{"formula": "one Pt atom on free-standing graphene with a four-atom hole (one C and its three neighbours) whose 6 rim atoms each carry one H", "case": "where it lands", "xc": "r2SCAN+rVV10", "atoms-in-molecules (AIM) charge on Pt [e]": 0.06, "m_Hirshfeld(Pt) [μB]": 0.00, "total magnetisation [μB]": 0, "minimum Pt–C separation [Å]": 2.00}
{"formula": "lone platinum atom on a free-standing one-layer GaS membrane with one missing S atom in the top face", "case": "binding site reached from above the sheet", "xc": "r2SCAN+rVV10", "atoms-in-molecules (AIM) charge on Pt [e]": -0.68, "m_Hirshfeld(Pt) [μB]": 0.00, "total magnetisation [μB]": 0, "minimum Pt–Ga separation [Å]": 2.39}